Calculated properties

formula	case	method	remark	result
one substitutional antimony atom on the molybdenum sublattice 4.6 Å below the hexagonal MoSi2(10-11) surface terminated by silicon	-	BEEF-vdW on rescaled rev-vdW-DF2 geometries	the same calculation in rev-vdW-DF2 missed its lab check on pure metals	reaction energy of Sb-for-Mo substitution by SbH3 gas, with 3/2 H2(g) and solid Mo as by-products 4.63 eV
Mo substituting for one Ti atom in the outermost layer of the Si/Ti-terminated C54-TiSi2(131) surface	cell edges a₀ < b₀ < c₀	rev-vdW-DF2	this method missed its lab check on pure metals	substitutional energy of Mo at the Ti site (μ_Mo and μ_Ti from the pure solids) 0.67 eV; energy change on moving the impurity to this site from an equivalent site 4.6 Å below the surface 0.44 eV
substitutional Ga at the Ti site 1.1 Å below the Si/Ti-terminated Ti5Si3(0001) surface	-	r²SCAN+rVV10 on rescaled rev-vdW-DF2 geometries	the same calculation in rev-vdW-DF2 missed its lab check on pure metals; the slab may have a lower magnetic state	reaction energy of Ga-for-Ti substitution by GaH3 gas, with 3/2 H2(g) and solid Ti as by-products 0.12 eV
one rhodium atom incorporated on the silicon sublattice of TiSi at 0.7 Å below the Si/Ti-terminated (210) face	lattice constants b < c < a	RPBE on rescaled rev-vdW-DF2 geometries	the same calculation in rev-vdW-DF2 missed its lab check on pure metals	substitutional energy of Rh at the Si site (μ_Rh and μ_Si from the pure solids) 0.64 eV; energy change on moving the impurity to this site from an equivalent site 5.0 Å below the surface -0.21 eV